Relaxed structures from a DFT study of Al on Hf's site next to Y on Hf's site in HfZrO4 (Pc); polar orthorhombic phase, Hf and Zr in alternate (001) planes

They can include metastable forms, forms that only their symmetry keeps from distorting, and reference structures, such as a clean host or a free molecule. Many lattices were held, and may come from another functional. Learned potentials proposed many of the starting structures, and made any amorphous part.

A supercell with the defect (1 Al, 22 Hf, 96 O, 1 Y and 24 Zr atoms, charge -2), relaxed in r2SCAN:
144
Lattice="-5.2731 -10.1022 5.0861 -5.25 5.0511 -10.1482 5.2808 -5.0511 -10.1641" pbc="T T T"
Zr -0.116 -1.09 -17.866
O -1.365 0.205 -16.552
O -1.393 -4.852 -16.478
O -0.696 -2.185 -15.985
Hf -2.414 -1.164 -15.269
Hf -2.438 -6.215 -15.21
Hf 0.181 -3.856 -15.239
Al -4.897 -8.786 -15.058
O -3.8 -5.206 -13.951
O -1.175 -4.844 -13.951
O -3.819 -0.201 -13.986
O -1.171 0.179 -14.011
O -4.547 -7.86 -13.438
O -1.926 -7.192 -13.398
O -4.56 -2.884 -13.411
O 0.685 -2.871 -13.438
O -1.933 -2.162 -13.449
Zr -2.755 -8.903 -12.675
Zr -5.387 -6.229 -12.67
Zr -0.141 -6.242 -12.692
Zr 2.473 -3.879 -12.702
Zr -2.763 -3.848 -12.676
Zr -0.139 -1.172 -12.709
Zr -2.8 1.183 -12.717
O 3.643 -5.072 -11.589
O -4.014 -10.302 -11.395
O -1.39 -9.911 -11.365
O -4.039 -5.237 -11.387
O 1.133 -5.218 -11.402
O -1.436 -4.87 -11.393
O -4.037 -0.256 -11.418
O -1.403 0.169 -11.442
O -3.416 2.106 -10.985
O -3.349 -7.896 -10.871
O -0.724 -7.261 -10.859
O -3.349 -2.863 -10.855
O 1.9 -2.87 -10.87
O -0.733 -2.205 -10.905
O -5.97 -7.243 -10.848
O -5.985 -2.202 -10.844
Hf -5.057 -8.925 -10.153
Hf 2.803 -6.217 -10.175
Hf 0.155 -3.871 -10.158
Hf -2.455 -1.167 -10.172
Hf -5.077 1.151 -10.172
Hf -2.428 -11.289 -10.138
Hf 0.186 -8.945 -10.137
Hf -2.448 -6.228 -10.139
Hf -5.093 -3.884 -10.134
O 4.123 -4.769 -9.055
O -3.807 -10.288 -8.884
O -3.814 -5.232 -8.87
O 1.439 -5.236 -8.899
O -6.456 -4.88 -8.887
O -1.191 -4.871 -8.877
O -3.83 -0.186 -8.889
O -6.452 0.194 -8.862
O -1.193 0.189 -8.915
O -1.167 -9.934 -8.841
O -4.529 -7.935 -8.353
O 0.725 -7.917 -8.351
O 0.704 -2.881 -8.359
O -1.925 -2.175 -8.371
O -4.507 2.246 -8.421
O -1.933 -12.272 -8.312
O -7.185 -7.234 -8.347
O -1.915 -7.235 -8.339
O 3.357 -7.179 -8.345
O -4.566 -2.881 -8.333
O -7.208 -2.172 -8.301
Zr 2.509 -3.866 -7.667
Zr -2.755 -8.94 -7.596
Zr 2.504 -8.898 -7.617
Zr -5.415 -6.242 -7.597
Zr -0.135 -6.232 -7.612
Zr -2.776 -3.86 -7.602
Zr -5.42 -1.193 -7.592
Zr -0.142 -1.179 -7.635
Zr -2.786 1.186 -7.601
Zr -0.136 -11.357 -7.544
Zr -8.094 -3.862 -7.521
O 1.248 -5.237 -6.35
O -6.616 -4.795 -6.353
O -1.395 0.184 -6.356
O -4.031 -10.307 -6.337
O 1.235 -10.281 -6.321
O -1.39 -9.978 -6.299
O -4.013 -5.256 -6.315
O -9.532 -5.019 -6.28
O -1.396 -4.87 -6.33
O -4.047 -0.174 -6.333
O -3.307 -7.935 -5.782
O 1.915 -7.898 -5.798
O -5.928 -7.298 -5.848
O -0.71 -7.259 -5.801
O 1.925 -2.862 -5.813
O -3.364 -2.846 -5.81
O -5.973 -2.169 -5.751
O -0.728 -2.208 -5.845
O -3.34 2.178 -5.759
O -0.684 -12.453 -5.742
O -8.626 -2.833 -5.709
Hf -2.405 -11.351 -5.061
Hf -5.071 -8.938 -5.092
Hf 0.187 -8.932 -5.069
Hf -2.449 -6.227 -5.075
Hf -5.096 -3.89 -5.07
Hf 0.19 -3.862 -5.085
Hf -2.443 -1.172 -5.08
Y -7.798 -6.231 -5.038
O -1.186 0.192 -3.854
O -3.817 -10.314 -3.817
O -1.182 -9.916 -3.802
O -3.817 -5.237 -3.8
O -9.162 -5.078 -3.755
O -1.191 -4.881 -3.817
O -3.833 -0.198 -3.813
O -6.423 -4.817 -3.735
O -4.555 -7.939 -3.281
O -1.934 -7.237 -3.275
O -4.559 -2.871 -3.265
O 0.686 -2.866 -3.315
O -1.926 -2.208 -3.336
O -1.951 -12.236 -3.221
O -7.158 -7.233 -3.104
Zr -2.782 -8.936 -2.55
Zr -5.409 -6.242 -2.511
Zr -0.162 -6.245 -2.543
Zr -2.78 -3.852 -2.534
Zr -0.169 -1.137 -2.486
O -4.041 -10.302 -1.245
O -1.422 -9.907 -1.245
O -4.041 -5.243 -1.227
O -1.422 -4.883 -1.249
O -3.353 -7.904 -0.739
O -5.966 -7.24 -0.655
O -3.383 -2.85 -0.732
O -0.752 -2.24 -0.722
Hf -2.458 -11.276 0.012
Hf -5.077 -8.934 0.005
Hf -2.472 -6.237 0.023
O -3.825 -10.296 1.308
O -3.821 -5.223 1.291
O -4.556 -7.906 1.767
